Simulation summary

Nb₄Ga₂BC (space group No. 162)
functional: r²SCAN
computed VBM–CBM gap: 0.0 eV

Se3S5 (space group P1)
functional: revM11
computed VBM–CBM gap: 6.6 eV

SrGeF, (11-20) thin film, about 8 Å thick, orientation given in the ordered crystal's axes, with lead in place of the outermost germanium
functional: HSE06
remark: doubtful
computed VBM–CBM gap: 0.6 eV

In₃Ga₃PAs₅ (space group No. 146)
functional: r²SCANh
remark: doubtful
computed VBM–CBM gap: 0.6 eV

BaAl₂Te₄ (space group No. 125), (100)-oriented surface, t_film = 8.4 Å
functional: GGA-PBEsol
computed VBM–CBM gap: 2.1 eV

CaRhIrSn₂ (space group No. 129), (100)-oriented surface, t_film = 6.6 Å
functional: GGA-PBEsol
computed VBM–CBM gap: 0.0 eV

PdAgZn₂ (space group No. 123)
functional: HSE06
computed VBM–CBM gap: 0.0 eV

ScO (space group No. 166)
functional: N12
computed VBM–CBM gap: 0.0 eV

Ba₂SrFe₃O₉ (space group No. 164)
functional: GGA-PBEsol
computed VBM–CBM gap: 0.0 eV

SrTeO₄ (space group No. 13), (010)-oriented surface, t_film = 6.0 Å
functional: HISS
computed VBM–CBM gap: 4.9 eV

LaAg₂Zn₂ (space group No. 139), (100)-oriented surface, t_film = 8.5 Å
functional: HSE12s
computed VBM–CBM gap: 0.0 eV

Y₅RuIr₄ (space group No. 123), (110)-oriented surface, t_film = 7.2 Å
functional: HSE06
computed VBM–CBM gap: 0.0 eV

Sr4Mg3Al (space group P4/mmm), (110) surface, 11.4 Å film
functional: r²SCAN+rVV10
computed VBM–CBM gap: 0.0 eV

CsVAs₂S₇ (space group No. 5)
functional: r²SCAN
computed VBM–CBM gap: 0.7 eV

YIr₂B₂ (space group No. 70), (010)-oriented surface, t_film = 9.2 Å
functional: LDA
computed VBM–CBM gap: 0.0 eV

FeCo₃Ni₂ (space group No. 156), (11-20)-oriented surface, t_film = 4.9 Å
functional: HSE06
computed VBM–CBM gap: 0.0 eV